Calculated properties

In3GaN3As in Amm2 by GFN1-xTB (tight binding) → min. optical phonon freq. at Γ (imag. as negative) 39.58 cm^-1